According to LDA, AlCoCuMn in F4̄3m, no. 216 has a volume per atom of 11.3 Å^3/atom.

At the MS1 level, Na2TlPO4 in I-42m shows a computed band gap Eg of 3.83 eV.

According to PBEsol, AuIO₂Sr₂ in R3̄m, no. 166 has a total (electronic + ionic) dielectric constant of 8.7.

At the MEAM (force field) level, CoFeNi₃ in R3m, no. 160 shows a bulk elastic modulus of 197 GPa.

According to r2SCAN+rVV10, Pt₂Se₃Te₃Ti in P3m1, no. 156 has a volume per atom of 24.2 Å^3/atom.

At the MS2 level, BaBiHgNa in F4̄3m, no. 216 (remark: doubtful) shows a direction-averaged hole mass mh (harmonic mean) of 0.194 m0.

At the r2SCAN level, BiO₄S₈Sc₇ in I4mm, no. 107 shows a formation energy of -2.38 eV/atom.

At the mBJ level, AsBiMg₂O₆ in R3, no. 146 shows a direction-averaged hole mass mh (harmonic mean) of 2.689 m0.

At the PBEsol+D3(BJ) level, Br₃CF in Pnma, no. 62 (remark: doubtful) shows a direction-averaged hole mass mh (harmonic mean) of 2.658 m0.

At the r2SCAN+rVV10 level, V2CrS4Se2 in P3m1 (+1.5% biaxial strain in the (0001) plane) shows a near-Fermi-level density of states (DOS, window half-width ≈ 0.2 eV) of 0.347 states/eV per atom, a spin polarisation near the Fermi level of 19.20 % and a max. atomic spin moment ms of 2.386 μB.

According to RPA@r2SCAN, AuAlO2 in R3m (remark: doubtful: it includes the strain energy of another functional's geometry) has a formation energy of -1.47 eV/atom.

According to PET-OMat-S (machine-learned potential), F₅K₂Mn in P4/mmm, no. 123 (remark: not the ground state) has a lowest zone-center optical phonon frequency (negative if imaginary) of 34.77 cm^-1.

At the r2SCAN level, Cd₆S₂SeTe₃ in Cm, no. 8 shows a volume per atom of 30.6 Å^3/atom.

At the r2SCAN-L level, LaRhSi₂ in Cmcm, no. 63 (+1% uniaxial strain along [010]) shows a near-Fermi-level density of states (DOS, window half-width ≈ 0.2 eV) of 0.539 states/eV per atom.

At the RPA@r2SCAN level, SnPbAs2 in R3m (remark: doubtful: it includes the strain energy of another functional's geometry) shows a formation energy of 0.10 eV/atom.

At the PBEsol+U level, Cu2ZnSiSSe3 in Cm shows a computed band gap Eg of 0.96 eV.